- amorphous SiO₂ with 4.1 OH/nm², band of the bend of OH bonded to Si (mixed with the Si-O stretch of OH bonded to Si; motion of the slab's own bonds; the highest in wavenumber of 4 such; one mode per cell) at the reacting site after the step O-H* + O-MoCl4* → (O)2MoCl3* + HCl (earlier: MoCl5 binds at O-H and loses Cl as HCl), 1.5 nm² surface cell: rev-vdW-DF2 (remark: such values missed their lab check in r2SCAN+rVV10; one small patch, and a learned potential made the glass; the product may have lower forms) harmonic wavenumber 1042 cm-1
- the reaction star-C4* → CCC* + C* on Si-terminated NbSi2(10-12), star-C4: three bare carbon atoms around a fourth: harmonic transition-state theory on optB88-vdW//rev-vdW-DF2 (remark: the same calculation in rev-vdW-DF2 missed its lab check on barriers; the surface itself rearranges; a lower minimum than the products' lies just after the saddle) log10 of the backward rate constant in s⁻¹ (300 °C, per site at unit coverages) 5.0
- monolayer BN on a polar monolayer of α-In2Se3-type Al2Se3, √7×√7 on √3×√3 cells, rotated by 11°, the polar layer strained to fit, the polar layer's dipole towards BN, which lies on its fourfold side: HSE06 on r²SCAN+rVV10 geometries (remark: not checked against measurements) valence band maximum relative to the vacuum above (at 0.37 of the way from Γ to K in the supercell's folded zone) -5.233 eV, share of the valence band maximum on layer 1 from the bottom 100 %, share of the valence band maximum on layer 2 from the bottom 0.00 %, conduction band minimum relative to the vacuum above (at M in the supercell's folded zone) -2.763 eV, share of the conduction band minimum on layer 1 from the bottom 99 %, share of the conduction band minimum on layer 2 from the bottom 1 %
- gas-phase dissociative ionization e⁻ + AlH(SiMe3) → AlH⁺ + SiMe3 + 2 e⁻: PBE0-D3(BJ)//ωB97X-D3(BJ) (remark: not checked against measurements) thermochemical threshold energy at 0 K 9.77 eV
- atomic O adsorbed on bare TiC(100), coverage 0.82 per nm²: rev-vdW-DF2 shortest bond from adsorbate O to surface Ti 2.11 Å
- 4H-SiC (P6₃mc), V(Si)–V(Si), hk configuration on Si sites, total magnetic moment 6 μ_B for q = -2 and 5 μ_B for q = -3, metastable configuration for q = -2 and -3: HISS (remark: the same atoms are lower as another defect; the pair isn't bound at some charges; such values missed their lab check) relaxation energy (charge -2, from the geometry of charge -3) 0.39 eV, Huang Rhys factor (charge -2, from the geometry of charge -3) 5.7, effective phonon energy (charge -2, along the -2/-3 configuration coordinate) 61 meV, relaxation energy (charge -3, from the geometry of charge -2) 0.42 eV, Huang Rhys factor (charge -3, from the geometry of charge -2) 5.6, effective phonon energy (charge -3, along the -2/-3 configuration coordinate) 68 meV
- low-density a-InGaZnO₄ model with ρ = 5.53 g·cm⁻³, In atom (bonded to 5 O; 3.79 Å from the defect) at an O vacancy holding two H (charge 0; as two H on metals; the missing O was bonded to 1 Ga and 2 Zn; nearest metals Zn at 1.7 Å, Ga at 2.2 Å, Zn at 2.6 Å, Zn at 3.3 Å and Ga at 3.7 Å): r²SCAN (remark: not checked against measurements; a learned potential made the glass; includes a lasting rearrangement of the glass; with the core hole its sign may differ) initial-state In 1s binding-energy shift (relative to its element's mean in the defect-free film) 0.11 eV, initial-state In 1s binding-energy shift (relative to the same atom without the defect) 0.20 eV
- amorphous In-Ga-Zn oxide (In:Ga:Zn = 2:3:1), In atom (bonded to 5 O; 3.57 Å from the defect) at interstitial H (charge +1; as a hydroxyl; nearest metals Ga at 2.6 Å, In at 2.6 Å, Ga at 2.7 Å, In at 2.8 Å and In at 3.0 Å): r²SCAN (remark: not checked against measurements; a learned potential made the glass; without the cell's charged background, about 0.2 eV higher per unit of positive charge; with the core hole its sign may differ) initial-state In 1s binding-energy shift (relative to its element's mean in the defect-free film) 0.39 eV, initial-state In 1s binding-energy shift (relative to the same atom without the defect) 0.28 eV
- TiN(111) terminated by a full O overlayer where the next N plane would sit, with one H per three O, WF6 adsorbed, 10 Pa gas pressure, 0.93 nm² cell: transition-state theory on r²SCAN+rVV10 (remark: not checked against measurements; crowded by its periodic images; the adsorbed molecule is an ion) log10 of the equilibrium fractional coverage by the intact molecule, ignoring reactions (250 °C) -2.7
- bond scission of adsorbed CH₃CH₂CH₂ that gives CH₃CH₂CH* and H* on ruthenium (0001): harmonic transition-state theory on rev-vdW-DF2 (remark: this method missed its lab check on barriers) log10 of the forward rate constant in s⁻¹ (200 °C) 11.6, log10 of the forward rate constant in s⁻¹ (300 °C) 11.9, log10 of the forward rate constant in s⁻¹ (400 °C) 12.1, log10 of the backward rate constant in s⁻¹ (300 °C, per site at unit coverages) 6.6
- Si dangling bond (backed by three Si) near the interface of SiO2 on Si(001) under 1.5% biaxial tension, 0.9 Å into the Si from interface 2, E_F at the Si VBM (p-type limit), against H₂ molecules: HISS (remark: one site in one model; not checked against measurements) formation energy from the H-passivated site (charge +1) 1.27 eV, formation energy from the H-passivated site (charge 0) 1.17 eV, formation energy from the H-passivated site (charge -1) 2.37 eV
- Mo (Im3̄m), self-supporting film (orientation (111), thickness 0.73 nm), slab of 8 atomic layers, ordered F adlayer (5.8 atoms/nm²) on the top surface, 300 K, transport along [12̄1]: r²SCAN (remark: not checked against measurements) ballistic conductance per width (Fermi level shifted by -0.2 eV) 5.81 G₀/nm, ballistic conductance per width (Fermi level shifted by -0.1 eV) 5.94 G₀/nm, ballistic conductance per width (Fermi level shifted by +0.1 eV) 5.15 G₀/nm, ballistic conductance per width (Fermi level shifted by +0.2 eV) 3.47 G₀/nm
- amorphous WO3 with 4.1 OH per nm² (a model of tungsten's native oxide), reaction MoCp2H2 → MoH(C5H5)2* + H* (MoCp2H2 = bis(cyclopentadienyl)dihydridomolybdenum), 1.46 nm² cell, gas at 10 Pa: transition-state theory on optB88-vdW//r²SCAN+rVV10 (remark: r2SCAN+rVV10 missed its lab check on sticking probabilities; a higher saddle may lie on the way; an unconfirmed saddle; one patch of a glass that a learned potential made; with estimated vibrations) log10 of the rate constant of the reaction from the adsorbed state in s⁻¹ (250 °C) -0.4
- NiSi(010) (clean surface, Pnma indexing, b = shortest axis), C atom (bonded to H, N and C, and to Si of the surface) of intact adsorbed pyridine, surface concentration Γ = 0.89 nm⁻²: RPBE ΔSCF on r²SCAN+rVV10 geometries (remark: not checked against measurements; the thin slab distorts; the surface is metastable, as it has a lower form) core-level C 1s binding-energy shift (relative to C bonded to H, N and C in gaseous pyridine, after adding the adsorbate-free surface's work function) -1.46 eV
- one molybdenum atom incorporated on the iridium sublattice of IrAl at 2.3 Å below the Al/Ir-terminated (110) face: RPBE on rescaled rev-vdW-DF2 geometries (remark: the same calculation in rev-vdW-DF2 missed its lab check on pure metals) substitution energy (Mo taken from solid Mo, Ir returned to solid Ir) 2.34 eV, segregation energy (from the like site 4.4 Å deep, negative if this site is favored) 0.20 eV
- clean NiAl(110) slab, O atom (in C5CrO5; bonded to Cr, and to 2 Al and Ni of the surface) of reacted Cr(CO)6 (split into C5CrO5 (on Al and Ni) and CO (on Ni)), surface concentration Γ = 1.08 nm⁻²: RPBE ΔSCF on r²SCAN+rVV10 geometries (remark: its lab check passed, but had no case like this; other products may be lower) core-level O 1s binding energy (from the Fermi level, calibrated to one measured line) 530.05 eV
- baddeleyite-type HfO₂, Y(Hf)–N(O), charge +4, at a 3-fold site of O, C1 symmetry, atom: the defect's N, with 2 O, 2 Hf and 1 Y as neighbours: r²SCAN on-site force constant (stiffest axis, with all other atoms held) 57.5 eV/Å², on-site force constant (middle axis, with all other atoms held) 47.5 eV/Å², on-site force constant (softest axis, with all other atoms held) 11.0 eV/Å²
- hydroxylated (0001) surface of α-Al₂O₃ at a bridging OH coverage of 15.3 nm⁻², band of the O-H stretch of hydrogen-bonded OH bonded to two Al (one mode per cell) at the reacting site before the step O-H* + MoF6 → O-MoF5* + HF, 1.4 nm² surface cell: r²SCAN+rVV10 (remark: such values missed their lab check in r2SCAN+rVV10) harmonic wavenumber 3584 cm-1, harmonic wavenumber with D in place of H 2609 cm-1
- single Al atom on free-standing ML 1H-MoS₂ with an in-plane S divacancy, both vacancies in the top face at adjacent sites, at the transition state for crossing the sheet: r²SCAN+rVV10 height above the sheet's mid-plane -0.51 Å, Bader charge of Al 1.88 e, Hirshfeld moment of Al 0.04 μB, net spin moment 1 μB, shortest Al-S distance 2.12 Å, shortest Al-Mo distance 2.37 Å
- dissociation of adsorbed SiHI into adsorbed SiH and adsorbed I on the Ru/Si-terminated (110) surface of CsCl-type RuSi: RPBE//rev-vdW-DF2 (remark: the saddle is mainly another motion than the bond's breaking) activation barrier from the adsorbed reactant 0.12 eV
- amorphous In-Zn oxide (In:Zn = 1:2), O atom (bonded to 1 In and 3 Zn; 3.03 Å from the defect) at an O vacancy (charge +2; the missing O was bonded to 1 In and 3 Zn; nearest metals Zn at 2.0 Å, Zn at 2.2 Å, In at 2.4 Å, Zn at 2.7 Å and Zn at 3.3 Å): r²SCAN (remark: such values missed their lab check; a learned potential made the glass; includes a lasting rearrangement of the glass) quadrupole coupling C_Q of ¹⁷O 2.92 MHz, field-gradient asymmetry η 0.63
- amorphous In-Ga-Zn oxide (In:Ga:Zn = 4:1:1), In atom (bonded to 5 O; 3.90 Å from the defect) at an O vacancy holding one H (charge -1; as H on metal; the missing O was bonded to 2 In, 1 Ga and 1 Zn; nearest metals Zn at 1.8 Å, In at 1.8 Å, Zn at 2.5 Å, In at 2.7 Å and In at 3.5 Å): HSE06 on r²SCAN geometries (remark: such values missed their lab check, which had only other elements; a learned potential made the glass; it may ionize in a larger cell; metals trap two of the electrons, and in HSE06 such forms are almost never as stable as charge +1) quadrupole coupling C_Q of ¹¹⁵In -235 MHz
- the reaction Zn(C2H5)(hfac)* → Zn(hfac)* + C2H5* on Rh(111), hfac: hexafluoroacetylacetonate: RPBE//rev-vdW-DF2 energy of the transition state relative to the gas-phase reactant 0.26 eV
- an isolated pair of neutral Sn and Hf atoms, lowest electronic state found, spin-unrestricted: scalar-relativistic ωB97M-V (remark: unlike r2SCAN's) net number of unpaired spins (1.5 Å apart) 0.00, net number of unpaired spins (2.4 Å apart) 2